First-principles data

1. the reaction CCHCHC* → CHCHC* + C* on Rh(111): r2SCAN+rVV10//rev-vdW-DF2 (remark: the same calculation in rev-vdW-DF2 missed its lab check; the slab's lower magnetic state isn't used) activation barrier from the adsorbed reactant 1.54 eV
2. antiferrodistortive strontium titanium oxide, Ti vacancy (V_{Ti}), charge -1, spin 1/2, about C1 symmetry, nucleus: Ti with 6 O at 1.78 to 2.39 Å, 3.39 Å from the atom with the most spin: HSE06 hybrid DFT (remark: this charge is never the stable one; the state is in doubt; some of the distortion may be the host's own) isotropic ⁴⁷Ti hyperfine coupling a -0.36 MHz, axial ⁴⁷Ti hyperfine coupling b (A∥ = a + 2b) -0.90 MHz, quadrupole coupling eQVzz/h of ⁴⁷Ti 41.5 MHz, field-gradient asymmetry η 0.13, net spin on the atom (in its Voronoi cell) 0.005 electrons, net p spin on the atom (in its PAW sphere) 0.002 electrons
3. bcc Mo(001)/Cl/bcc Mo(001) junction with 6.7 Cl atoms per nm², bottom-up layer sequence, 0° between close-packed rows: r2SCAN meta-GGA (remark: an idealized interface; a lower electronic state may exist) net Bader charge per area of the Cl -4.9 e/nm²
4. RuCl₄* + AlH₃* → AlH₃Cl* + RuCl₃* on RuAl(100) (Al termination): harmonic transition-state theory on optB88-vdW//rev-vdW-DF2 (remark: the same calculation in rev-vdW-DF2 missed its lab check on barriers) log10 of the forward rate constant in s⁻¹ (200 °C, per site at unit coverages) 6.3, log10 of the forward rate constant in s⁻¹ (300 °C, per site at unit coverages) 7.5, log10 of the forward rate constant in s⁻¹ (400 °C, per site at unit coverages) 8.3
5. gas-phase dissociative ionization e⁻ + ZnMe2(PMe3) → ZnMe(PMe3)⁺ + CH3 + 2 e⁻: r2SCAN-D4//ωB97X-D3(BJ) (remark: not checked against measurements) thermochemical threshold energy at 0 K 7.33 eV
6. β-Si₃N₄(0001) with 6.0 NH₂/nm² and 6.0 NH/nm², band of the bend of NH bonded to two Si (mixed with the wag of NH2 bonded to Si; the lower in wavenumber of 2 such; 9 modes per cell), 1.5 nm² surface cell: r2SCAN+rVV10 (remark: not checked against measurements) infrared intensity (per cell, field normal to the surface) 0.7 km/mol
7. WC-type tantalum mononitride, (101̄0) surface orientation, [0001] transport direction, no grain boundaries, purely diffuse surface scattering: r2SCAN + a Boltzmann size-effect model (remark: not checked against measurements; its bulk resistivity comes from a calculation that missed its lab check) square-wire resistivity at 295 K (5 nm wide) 867 μΩ cm, square-wire resistivity at 295 K (10 nm wide) 471 μΩ cm, square-wire resistivity at 295 K (20 nm wide) 268 μΩ cm
8. amorphous Al₂O₃ surface with an OH density of 7.2 nm⁻², reaction [C5H9O2]* + MoO2Cl2 → Cl* + [C5H9O2]MoO2Cl at a full inhibitor layer of pivalic acid (bound by tBuCOOH + OH* → C5H9O2* + H2O; 3.6 per nm²), less one molecule per cell,, surface cell area 1.11 nm²: optB88-vdW//r2SCAN+rVV10 (remark: not checked against measurements; one patch of a glass that a learned potential made; the slab has a lower form) reaction energy (from the separated reactants to the separated products) 1.37 eV